{"compound": "aqueous Ge–H oxidation of germanium, modeled as a GeH(GeH3)(OH)-H cluster, with H2O2 as the oxidant", "system": "microsolvated by 3 additional waters, etchant at 1 mol L⁻¹, alternative to the lowest-energy path found, oxidation in a single step", "method": "ωB97M-V/SMD//B3LYP-D4", "remark": "this method missed its lab check; probably too high, as this functional overestimates saddles with a long O-O bond; ωB97M-V's barriers for Ge and SiGe are far above those from measured etch rates", "Gibbs energy barrier at 25 °C (largest rise from the reactants or any minimum reached first) [kJ/mol]": 159.7}
{"compound": "aqueous cleavage of the Si-Si bond of SiF3-SiH2BH3⁻ (a cluster model of boron-doped silicon) by F⁻", "system": "3 additional explicit waters, etchant concentration 1 mol/L, associative mechanism, alternative to the lowest-energy path located", "method": "r2SCAN-D4/SMD//B3LYP-D4", "remark": "this method missed its lab check; rough, as a constrained structure stands in for a saddle; continuum solvation is poor at so high a charge", "Gibbs energy barrier at 25 °C (largest rise from the reactants or any minimum reached first) [kJ/mol]": 120.3}
{"compound": "Ge–Ge bond oxidation in Ge(OH)2F-GeH3 (a germanium cluster model) by H2O2 in aqueous solution", "system": "multistep oxidation in 1 M etchant with 3 extra explicit solvent waters", "method": "r2SCAN-D4/SMD//B3LYP-D4", "remark": "this method missed its lab check; ωB97M-V's barriers for Ge and SiGe are far above those from measured etch rates", "Gibbs energy barrier at 25 °C (largest rise from the reactants or any minimum reached first) [kJ/mol]": 59.7, "log10 of the Eyring rate per bond in s⁻¹ (25 °C, 1 mol/L of etchant)": 2.3}
{"compound": "wet-chemical step in which aqueous OH⁻ breaks the Si-Br bond on post-halogen-etch silicon (modeled as the cluster Si(SiH3)3-Br)", "system": "6 more waters included explicitly, 1 mol dm⁻³ etchant, proceeds directly with no adduct", "method": "PBE0-D3(BJ)/SMD//B3LYP-D4", "remark": "this method missed its lab check; rough, as its top isn't a saddle", "Gibbs energy barrier at 25 °C (largest rise from the reactants or any minimum reached first) [kJ/mol]": 33.6, "log10 of the Eyring rate per bond in s⁻¹ (25 °C, 1 mol/L of etchant)": 6.9}
{"compound": "the aqueous cleavage of the Si-C bond of Si(OH)2F-CH2SiH3 (a cluster model of SiC or SiCO) by NH2O⁻", "system": "3 further explicit waters, etchant at 1 mol/L, an alternative to the lowest path found, associative path", "method": "ωB97M-V/C-PCM//B3LYP-D4", "remark": "this method missed its lab check", "Gibbs energy barrier at 25 °C (largest rise from the reactants or any minimum reached first) [kJ/mol]": 137.8}
{"compound": "the aqueous cleavage of the B-N bond of B(NH2)2-NHB(NH2)2 (a cluster model of boron nitride) by HF", "system": "3 further explicit waters, etchant at 1 mol/L, associative path", "method": "ωB97M-V/SMD//B3LYP-D4", "remark": "this method missed its lab check; probably overstates the barrier, as another protonated group would leave first", "Gibbs energy barrier at 25 °C (largest rise from the reactants or any minimum reached first) [kJ/mol]": 41.1, "log10 of the Eyring rate per bond in s⁻¹ (25 °C, 1 mol/L of etchant)": 5.6}
{"compound": "reaction of HBr with Zn(OH)(H2O)2–SH (model compound for ZnS) that cleaves the Zn–S linkage in aqueous solution", "system": "3 extra explicit H2O, [etchant] = 1 M (pre-associated), not the lowest path found, metal first coordinates the incoming group", "method": "ωB97M-V/C-PCM//B3LYP-D4", "remark": "this method missed its lab check; the metal has fewer neighbors than in many solids, so may react far more easily than its film; the metal may hold too few waters; ωB97M-V's barriers on metals are below measured ones", "Gibbs energy barrier at 25 °C (largest rise from the reactants or any minimum reached first) [kJ/mol]": 55.4}
{"compound": "aqueous-phase hydrolysis of the Si-O linkage by H3O⁺ in the Si(OH)3-OSiH3 cluster representing SiO2", "system": "6 additional explicit waters, etchant concentration 1 mol/L, associative mechanism, alternative to the lowest-energy path located", "method": "r2SCAN-D4/SMD//B3LYP-D4", "remark": "this method missed its lab check; probably too high, as the hydronium must stay beside the bond", "Gibbs energy barrier at 25 °C (largest rise from the reactants or any minimum reached first) [kJ/mol]": 68.8}
{"compound": "aqueous oxidation of the Si-Sb bond of SiH2(OH)-SbH2 (a cluster model of antimony-doped silicon) by HO2⁻", "system": "multistep oxidation in 1 M etchant with 3 extra explicit solvent waters", "method": "LC-ωPBE-D3(BJ)/SMD//B3LYP-D4", "remark": "this method missed its lab check", "Gibbs energy barrier at 25 °C (largest rise from the reactants or any minimum reached first, even off the path) [kJ/mol]": 61.3, "log10 of the Eyring rate per bond in s⁻¹ (25 °C, 1 mol/L of etchant)": 2.0}
{"compound": "reaction of HF with VO(OH)2–OVO(OH)2 (model compound for V2O5) that cleaves the V–O linkage in aqueous solution", "system": "3 additional explicit water molecules, 1 M etchant, alternative to the lowest pathway found, incoming group binds to the metal first", "method": "LC-ωPBE-D3(BJ)/SMD//B3LYP-D4", "remark": "this method missed its lab check; the metal has fewer neighbors than in many solids, so may react far more easily than its film; the metal may hold too few waters; ωB97M-V's barriers on metals are below measured ones; forms with a further bridge, which can be much lower, were left out", "Gibbs energy barrier at 25 °C (largest rise from the reactants or any minimum reached first) [kJ/mol]": 54.6}
{"compound": "the aqueous oxidation of the Si-H bond of Si(SiH3)3-H (a cluster model of silicon) by HO2⁻", "system": "2 further explicit waters, etchant at 1 mol/L, multistep oxidation", "method": "ωB97M-V/C-PCM//B3LYP-D4", "remark": "this method missed its lab check; probably too high, as this functional overestimates saddles with a long O-O bond", "Gibbs energy barrier at 25 °C (largest rise from the reactants or any minimum reached first) [kJ/mol]": 88.8, "log10 of the Eyring rate per bond in s⁻¹ (25 °C, 1 mol/L of etchant)": -2.8}
{"compound": "the aqueous oxidation of the Si-Si bond of SiH2(OH)-SiH3 (a cluster model of silicon) by peracetic acid with HF", "system": "3 further explicit waters, etchant at 1 mol/L, its parts already together, multistep oxidation", "method": "r2SCAN-D4/SMD//B3LYP-D4", "remark": "this method missed its lab check", "Gibbs energy barrier at 25 °C (largest rise from the reactants or any minimum reached first) [kJ/mol]": 55.9, "log10 of the Eyring rate per bond in s⁻¹ (25 °C, 1 mol/L of preassociated etchant)": 3.0}